Simulation summary

* triclinic W₃Se₄STe (space group No. 1): GFN1-xTB (tight binding) (remark: doubtful: it relaxed to a cell whose proportions differ from the given one's by over 8%) effective mass of electrons 0.52 m_0
* Ba6SbAsCl2Br4 (space group I4/mmm): TM effective mass of electrons 0.39 m_0
* orthorhombic ordered Ba₀.₂₅Sr₀.₇₅O₂ (space group No. 69): r2SCAN (remark: doubtful) effective mass of electrons 0.74 m_0
* trigonal HgGaTeI (space group No. 156), nanosheet, 2 layers: HSEsol effective mass of electrons 0.13 m_0
* C16N8H48Br3Cl (space group P1): HLE16 effective mass of electrons 1.35 m_0
* MoTlOCl4 (space group C2): rVV10 effective mass of electrons 1.28 m_0
* rhombohedral Rb₅CuSb₂ (space group No. 166): PBEsol effective mass of electrons 0.18 m_0
* monoclinic SnPb₅SeTeS₄ (space group No. 6): r2SCAN (remark: doubtful) effective mass of electrons 0.39 m_0
* orthorhombic GaAlSe₃ (space group No. 36): rMGGAC effective mass of electrons 0.58 m_0
* Al2MnWO8 (space group Cmmm): HSE06 effective mass of electrons 0.55 m_0
* monoclinic Y₄In₂O₉ (space group No. 8): r2SCAN effective mass of electrons 0.39 m_0
* tetragonal Sr₂MgS₂I₂ (space group No. 139): r2SCAN effective mass of electrons 0.42 m_0